DFT results

compound; system; method; remark; Δ‡G at 25 °C (greatest increase from the reactants or any preceding local minimum) [kJ/mol]; base-10 logarithm of the per-bond Eyring rate in s⁻¹ at 25 °C and an etchant concentration of 1 mol L⁻¹
the aqueous cleavage of the Si-N bond of SiF3-NH2 (a cluster model of silicon nitride) by HF2⁻; 3 further explicit waters, etchant at 1 mol/L, associative path; PBE0-D3(BJ)/SMD//B3LYP-D4; "this method missed its lab check; another path, with a much lower barrier, may be taken instead; ωB97M-V's Si-N barriers are far below those from measured etch rates"; 47.8; 4.4